First-principles data

* wurtzite OZn (space group No. 186), Zn-site Tc, charge +2, spin 1/2, about Cs symmetry, nucleus: Tc with 5 O at 1.84 to 2.15 Å, part of the defect and with the most spin: DD-PBE0 on HSE06 geometries (remark: not checked against measurements; the ground state is unsure; the sign means little, as η is near 1) C_Q(⁹⁹Tc) 70.1 MHz
* zincblende SiGe, point defect Tc_Si, an ordered alloy, charge 0, spin 1/2, about D2d symmetry, nucleus: Tc with 4 Ge at 2.42 to 2.43 Å, part of the defect and with the most spin: DD-PBE0 on HSE06 geometries (remark: not checked against measurements) C_Q(⁹⁹Tc) -34.9 MHz
* monoclinic ZrO2 (space group P21/c), Tc on Zr's site, charge +2, spin 1/2, about C1 symmetry, nucleus: Tc with 7 O at 1.81 to 2.34 Å, part of the defect and with the most spin: DD-PBE0 on HSE06 geometries (remark: not checked against measurements) C_Q(⁹⁹Tc) 64.2 MHz
* wurtzite GaN, Tc substituting for Ga, charge +1, spin 1/2, about Cs symmetry, nucleus: Tc with 4 N at 1.92 to 2.01 Å, part of the defect and with the most spin: r²SCAN on HSE06 geometries (remark: not checked against measurements) C_Q(⁹⁹Tc) -42.6 MHz